DFT results

Compound & Functional & N-H bond length in the transition state (breaking bond) [angstrom] & Magnitude of the imaginary vibrational wavenumber at the saddle point, slab kept rigid [cm⁻¹] & q$_{ads}$(TS), net Bader charge [e] & Change in forward activation energy on including zero-point energy [eV] \\
\hline
splitting of adsorbed Ta(NH)F$_2$ into adsorbed TaNF$_2$ and one hydrogen adatom on the nitrogen-terminated (10$\bar{1}$1) plane of epsilon-phase TaN & rev-vdW-DF2 & 1.38 & 1417 & -0.57 & -0.18 \\